## Ag₂As₂S₃Te₃ [Cm], (001) biaxial strain, ε = +0.5%
PBE results
density of states within about 0.2 eV of the Fermi energy: 0.352 states/eV per atom
strain energy: 0.015 meV per atom
avg. in-plane stress (+ = tension): 0.124 GPa

## PtVTe₄ [P3̄m1]
PET-OMat-S (machine-learned potential) results
C44: 15.92 GPa

## ordered In₀.₅Al₀.₅Se [Cm]
GLLB-SC results
reciprocal of the direction-averaged inverse hole effective mass: 0.389 m₀

## AlAgSSe [R3m], (0001) biaxial strain, ε = +1.5%
r2SCAN+D3(BJ) results
remark: without LO-TO splitting
top zone-centre optical mode: 540 cm-1

## FeMgK₂F₆ [C2/m]
PET-OMat-S+D3(BJ) (machine-learned potential) results
remark: without LO-TO splitting
top zone-centre optical mode: 454 cm-1

## ScN [P6₃mc], constrained to the InN lattice
HSE06 results
calculated direct gap Eg,dir: 4.138 eV
measured: unstrained ScN (rock-salt, Fm-3m): smallest direct gap = 2.1 eV

## VTaC2 [R-3m], +1% biaxial strain in the (0001) plane, other dimensions held
PBE results
calculated energy gap: 0.0 eV

## GaInSSe [Pm], uniaxially strained by +1.5% along [100]
r2SCAN+D4 results
CBM effective mass: 0.14 m₀

## HfSi₃O₈ [P3m1], constrained to the GeSi₃O₈ lattice
HSE06@PBE results
calculated energy gap: 6.3 eV

## NaGe₂ [P3̄m1]
PBE+D3(BJ) results
softest optical mode frequency at q = 0 (negative if unstable): 126.1 cm-1

## MnW₂LaO₈ [P1̄]
PBE+U results
highest spin magnetic moment among all atomic sites: 4.570 μ_B

## Mg₄As₂S [P4/mmm]
PBE+D4 results
remark: doubtful: it includes the strain energy of another functional's geometry
heat of formation: -0.6 eV per atom